Calculated properties

K4LaAc3Te8 (space group R-3m) | r2SCAN+rVV10 | number of 3p electrons per potassium atom in filled states 6.0 | occupied K 3p band center relative to the valence band maximum -13.25 eV | number of 5d electrons per lanthanum atom in filled states 1.7 | number of 4f electrons per lanthanum atom in filled states 0.2 | occupied La 4f band center relative to the valence band maximum -0.60 eV | number of 6d electrons per actinium atom in filled states 1.8
RbAgPdCl6 (space group P312, No. 149) | r2SCAN+rVV10 | number of 3p electrons per chlorine atom in filled states 5.4 | occupied Cl 3p band center relative to the valence band maximum -2.52 eV
La3Y3Au4 (space group Amm2, No. 38) | r²SCAN | number of 5d electrons per lanthanum atom in filled states 2.4 | lanthanum 5d band centre (filled states only, Fermi level at zero) -1.93 eV | number of 4f electrons per lanthanum atom in filled states 0.2 | lanthanum 4f band centre (filled states only, Fermi level at zero) -1.86 eV | number of 4d electrons per yttrium atom in filled states 1.9 | yttrium 4d band centre (filled states only, Fermi level at zero) -1.58 eV
CuGaGeTe4 (space group I-4, No. 82) | r2SCAN+rVV10 | number of 3d electrons per copper atom in filled states 9.8 | occupied Cu 3d band center relative to the valence band maximum -2.33 eV | number of 4s electrons per gallium atom in filled states 1.2 | occupied Ga 4s band center relative to the valence band maximum -7.36 eV | number of 4p electrons per gallium atom in filled states 1.9 | number of 4s electrons per germanium atom in filled states 1.5
Ba3Al (space group Cmcm) | r²SCAN | number of 5p electrons per barium atom in filled states 6.0 | barium 5p band centre (filled states only, Fermi level at zero) -14.49 eV | number of 3p electrons per aluminum atom in filled states 3.3 | aluminum 3p band centre (filled states only, Fermi level at zero) -0.78 eV
Cs3Nd2TbTe6 (space group C2/m, No. 12) | r2SCAN+rVV10 | number of 5p electrons per cesium atom in filled states 6.0 | occupied Cs 5p band center relative to the valence band maximum -8.60 eV | number of 5d electrons per neodymium atom in filled states 1.8 | number of 5d electrons per terbium atom in filled states 1.8 | number of 5s electrons per tellurium atom in filled states 1.7 | occupied Te 5s band center relative to the valence band maximum -10.07 eV
SbP2O6F (space group C2/c) | r²SCAN | number of 5s electrons per antimony atom in filled states 1.7 | occupied Sb 5s band center relative to the valence band maximum -5.45 eV | number of 5p electrons per antimony atom in filled states 1.2 | occupied Sb 5p band center relative to the valence band maximum -4.59 eV | number of 3p electrons per phosphorus atom in filled states 1.1 | occupied P 3p band center relative to the valence band maximum -6.38 eV
C11H20Cl3GaN2 (space group P-1, No. 2) | r2SCAN+rVV10 | number of 4p electrons per gallium atom in filled states 1.0 | occupied Ga 4p band center relative to the valence band maximum -3.24 eV | number of 2p electrons per carbon atom in filled states 2.9 | occupied C 2p band center relative to the valence band maximum -4.63 eV | number of 3p electrons per chlorine atom in filled states 5.5 | occupied Cl 3p band center relative to the valence band maximum -1.97 eV
C7H7KO6S (space group P-1, No. 2) | r2SCAN+rVV10 | number of 2p electrons per oxygen atom in filled states 4.8 | occupied O 2p band center relative to the valence band maximum -3.33 eV | number of 3p electrons per sulfur atom in filled states 1.5 | occupied S 3p band center relative to the valence band maximum -6.62 eV
YIrBi (space group F-43m) | r2SCAN+rVV10 | number of 4d electrons per yttrium atom in filled states 2.0 | yttrium 4d band centre (filled states only, Fermi level at zero) -2.24 eV | number of 5d electrons per iridium atom in filled states 8.2 | iridium 5d band centre (filled states only, Fermi level at zero) -2.06 eV | number of 6s electrons per bismuth atom in filled states 1.6 | bismuth 6s band centre (filled states only, Fermi level at zero) -11.18 eV
Rb2KTlBr6 (space group P21/c, No. 14) | r2SCAN+rVV10 | number of 6p electrons per thallium atom in filled states 1.4 | number of 4p electrons per bromine atom in filled states 5.5 | occupied Br 4p band center relative to the valence band maximum -0.72 eV
C20H10Cl2N2 (space group C2/c) | r2SCAN+rVV10 | number of 3p electrons per chlorine atom in filled states 5.0 | occupied Cl 3p band center relative to the valence band maximum -3.78 eV
CaIr4Ge6 (space group I-42m, No. 121) | r²SCAN | number of 5d electrons per iridium atom in filled states 8.1 | iridium 5d band centre (filled states only, Fermi level at zero) -3.74 eV | number of 4s electrons per germanium atom in filled states 1.5 | germanium 4s band centre (filled states only, Fermi level at zero) -9.35 eV | number of 4p electrons per germanium atom in filled states 2.7 | germanium 4p band centre (filled states only, Fermi level at zero) -4.12 eV
SrNb2S4 (space group Pbcm) | r²SCAN | number of 4d electrons per niobium atom in filled states 4.2 | number of 3p electrons per sulfur atom in filled states 4.7 | occupied S 3p band center relative to the valence band maximum -4.39 eV
YIrGa4Al (space group P4/mmm, No. 123) | r²SCAN | number of 4p electrons per gallium atom in filled states 2.0 | gallium 4p band centre (filled states only, Fermi level at zero) -3.84 eV | number of 3p electrons per aluminum atom in filled states 2.0 | aluminum 3p band centre (filled states only, Fermi level at zero) -3.35 eV
SrTi(AsO4)2 (space group C2/m) | r²SCAN | number of 2p electrons per oxygen atom in filled states 5.0 | occupied O 2p band center relative to the valence band maximum -2.30 eV
TlYCl4 (space group C2/c, No. 15) | r2SCAN+rVV10 | number of 6s electrons per thallium atom in filled states 2.0 | occupied Tl 6s band center relative to the valence band maximum -2.68 eV | number of 6p electrons per thallium atom in filled states 0.7 | number of 4d electrons per yttrium atom in filled states 1.6 | number of 3p electrons per chlorine atom in filled states 5.4 | occupied Cl 3p band center relative to the valence band maximum -1.94 eV
C16H6Cu2N16 (space group P21/c, No. 14) | r2SCAN+rVV10 | number of 1s electrons per hydrogen atom in filled states 0.6 | occupied H 1s band center relative to the valence band maximum -6.29 eV
Ba2In4Ga3Ge (space group P-4m2, No. 115) | r²SCAN | number of 5p electrons per barium atom in filled states 5.9 | barium 5p band centre (filled states only, Fermi level at zero) -14.15 eV | number of 5s electrons per indium atom in filled states 1.1 | indium 5s band centre (filled states only, Fermi level at zero) -5.81 eV | number of 5p electrons per indium atom in filled states 2.1 | indium 5p band centre (filled states only, Fermi level at zero) -3.38 eV
LaHfPd4Al2 (space group P-6m2, No. 187) | r²SCAN | number of 5d electrons per lanthanum atom in filled states 2.0 | lanthanum 5d band centre (filled states only, Fermi level at zero) -2.37 eV | number of 4f electrons per lanthanum atom in filled states 0.2 | lanthanum 4f band centre (filled states only, Fermi level at zero) -2.28 eV | number of 5d electrons per hafnium atom in filled states 2.8 | hafnium 5d band centre (filled states only, Fermi level at zero) -2.84 eV
Zr4ON (space group C2/c, No. 15) | r²SCAN | number of 4d electrons per zirconium atom in filled states 2.8 | zirconium 4d band centre (filled states only, Fermi level at zero) -2.03 eV | number of 2p electrons per oxygen atom in filled states 4.9 | oxygen 2p band centre (filled states only, Fermi level at zero) -7.17 eV | number of 2p electrons per nitrogen atom in filled states 4.1 | nitrogen 2p band centre (filled states only, Fermi level at zero) -5.23 eV
C12H12CdO6 (space group C2/c, No. 15) | r2SCAN+rVV10 | number of 2p electrons per oxygen atom in filled states 4.9 | occupied O 2p band center relative to the valence band maximum -3.67 eV
La2Cu4InGe3 (space group P-4m2, No. 115) | r²SCAN | number of 5d electrons per lanthanum atom in filled states 2.3 | lanthanum 5d band centre (filled states only, Fermi level at zero) -2.46 eV | number of 4f electrons per lanthanum atom in filled states 0.2 | lanthanum 4f band centre (filled states only, Fermi level at zero) -1.82 eV | number of 3d electrons per copper atom in filled states 9.7 | copper 3d band centre (filled states only, Fermi level at zero) -3.31 eV
ScZn11Ge (space group C2/m, No. 12) | r²SCAN | number of 3d electrons per scandium atom in filled states 2.3 | scandium 3d band centre (filled states only, Fermi level at zero) -1.78 eV | number of 3d electrons per zinc atom in filled states 10 | zinc 3d band centre (filled states only, Fermi level at zero) -8.05 eV | number of 4s electrons per germanium atom in filled states 1.8 | germanium 4s band centre (filled states only, Fermi level at zero) -9.35 eV